Calculations on B27 titanium monosilicide with RPBE + Boltzmann transport (remark: the same calculation in r2SCAN missed its lab check) yield a λ_a at 295 K, electron mean free path from (ρλ)_a/ρ_ph,a of 14.1 nm, a b-axis electron mean free path at 295 K, ρλ/ρ_ph of 13.4 nm, a phonon-limited electron mean free path at 295 K along the c axis, calculated as ρλ divided by the phonon-limited resistivity of 14.4 nm, a current-weighted electron mean free path along the a axis at 295 K of 15.0 nm, a current-weighted electron mean free path along the b axis at 295 K of 14.2 nm and a c-axis electron mean free path at 295 K (current-weighted average) of 15.3 nm.

With r²SCAN, we obtain for an In atom (bonded to 6 O; 3.69 Å from the defect) at interstitial H (charge -1; as H on metal; nearest metals In at 1.7 Å, In at 3.1 Å, In at 3.3 Å, Ga at 3.6 Å and Zn at 3.7 Å) in a-InGaZnO (In:Ga:Zn = 3:1:2) (remark: not checked against measurements; a learned potential made the glass; usually not the lowest form at this charge; without the cell's charged background, about 0.2 eV higher per unit of positive charge; with the core hole its sign may differ) an initial-state In 1s core-level shift (CLS) from the mean In binding energy in the defect-free film of -0.36 eV and a defect-induced initial-state shift in the In 1s binding energy of the same atom of 0.06 eV.

Calculations on the reaction SiH2Br2* → SiHBr2* + H* on Si-terminated C54-TiSi2(111) with harmonic transition-state theory on rev-vdW-DF2 (remark: this method missed its lab check on barriers; no saddle, as the path falls straight to the products) yield a base-10 logarithm of the forward reaction rate constant in s⁻¹ at 200 °C of 12.1, a base-10 logarithm of the forward reaction rate constant in s⁻¹ at 300 °C of 12.2, a base-10 logarithm of the forward reaction rate constant in s⁻¹ at 400 °C of 12.2, a log₁₀(k_−1/s⁻¹), reverse step, per site with θ = 1 for each reacting adsorbate, T = 300 °C of 7.5 and a log10 of the reaction probability per gas-surface collision at 300 °C of -0.1.

With r²SCAN, we obtain for antisite carbon on the silicon sublattice in 4H-silicon carbide (4H polytype, charge 0, on the Si site with 4 C at 1.88 to 1.89 Å, atom: Si with 4 C at 1.88 Å, 5.1 Å from the defect) a QTAIM atomic charge of Si in the ground state of 2.75 e and a Bader charge difference Δq of Si (defective minus pristine crystal) of 0.01 e.

With scalar-relativistic ωB97M-V, we obtain for a pair of neutral P and Ge atoms in vacuum (lowest electronic state found, relative to the separate atoms) (remark: not checked against measurements) an energy relative to the separated atoms at R = 0.5 Å of 952.7 eV, an energy relative to the separated atoms at R = 0.6 Å of 537.4 eV, an energy relative to the separated atoms at R = 0.7 Å of 304.0 eV, an energy relative to the separated atoms at R = 0.8 Å of 180.8 eV, an energy relative to the separated atoms at R = 0.9 Å of 113.1 eV and an energy relative to the separated atoms at R = 1 Å of 73.16 eV.

With r²SCAN, we obtain for a vacancy of O in wurtzite BeO (P63mc) (in its lowest form at each charge) (remark: not checked against measurements) a relaxation volume ΔV_rel of the +2 charge state, Fermi energy at the valence band edge of 5.6 Å^3, a relaxation volume at charge +2, Fermi level at the bottom of the conduction band of 21.4 Å^3, a gradient of formation energy against tensile biaxial strain, (001) plane, charge +2, p-type limit (E_F at VBM) of -44 meV/% and a strain sensitivity of the charged-state formation energy at the VBM, q = +2, uniaxial tensile stress along [100], signed per unit tensile strain of -17 meV/%.

Calculations on an O atom (bonded to 3 In; 3.44 Å from the defect) at interstitial H (charge +1; as a hydroxyl; nearest metals In at 2.6 Å, In at 2.7 Å, In at 2.8 Å, In at 2.9 Å and In at 3.0 Å) in amorphous In-Ga oxide (In:Ga = 3:1) with r²SCAN (remark: not checked against measurements; a learned potential made the glass; includes a lasting rearrangement of the glass; without the cell's charged background, about 0.2 eV higher per unit of positive charge; with the core hole its sign may differ) yield an initial-state O 1s core-level shift (CLS) from the mean O binding energy in the defect-free film of -0.26 eV and a defect-induced initial-state shift in the O 1s binding energy of the same atom of 0.06 eV.

Calculations on an adlayer of RuCp on Al-terminated RuAl(100) (1.61 nm² cell) with RPBE//rev-vdW-DF2 (remark: not checked against measurements) yield an E_f per adsorbate at 0.6 nm⁻² (average, referenced to Ru(s), CH4(g) and H2(g)) of 5.66 eV, an E_f per adsorbate at 1.2 nm⁻² (average, referenced to Ru(s), CH4(g) and H2(g)) of 5.65 eV, an E_f per adsorbate at 1.9 nm⁻² (average, referenced to Ru(s), CH4(g) and H2(g)) of 5.68 eV, an E_f per adsorbate at 2.5 nm⁻² (average, referenced to Ru(s), CH4(g) and H2(g)) of 5.79 eV, an E_f per adsorbate at 3.1 nm⁻² (average, referenced to Ru(s), CH4(g) and H2(g)) of 6.01 eV and an E_f per adsorbate at 3.7 nm⁻² (average, referenced to Ru(s), CH4(g) and H2(g)) of 6.29 eV.

With HSE06//r2SCAN+rVV10, we obtain for a rearranged configuration of a-Ta2O5 with surface OH after HF adsorption at 6.3 molecules/nm² (1.27 nm² cell) (remark: a rebuilt layer, which a real surface needn't reach; one patch of a glass that a learned potential made) a vacuum level shift relative to the unmodified surface, referenced to the electrostatic potential deep in the slab of 1.18 eV.

Calculations on a Si atom (bonded to 4 N at 1.70 to 1.79 Å; 0.9 Å into the amorphous Si3N4 from the interface) in a stack of Si3N4 on GaN(1-100) with PBEsol ΔSCF on HSE06 geometries (remark: atoms' shifts narrowly missed their lab check; one small model of the interface; the frozen core made Si's shifts 12% too large in test molecules) yield a Si 2p binding energy shift relative to the average inside the amorphous Si3N4 of -0.20 eV, an initial-state contribution to the Si 2p core-level shift relative to the mean line inside the amorphous Si3N4 of -0.15 eV and a total minus initial-state Si 2p core-level shift (both relative to the mean line inside the amorphous Si3N4) of -0.05 eV.

With r2SCAN+rVV10, we obtain for Hf(OEt)4 adsorbed on bare TiN(100) (coverage 0.56 per nm², intact) a surface preparation energy (distortion to the adsorption geometry) of 0.70 eV, an adsorbate preparation energy of 2.96 eV, an interaction energy of the deformed adsorbate and surface of -7.66 eV and a nonlocal correlation contribution to the adsorption energy (dispersion) of -1.19 eV.

Calculations on random substitution of iridium by silicon in Ir (iridium) (Fm-3m) (12.0 per 100 lattice sites) with PBEsol yield a density of states at the Fermi level of 0.83 states/(eV atom).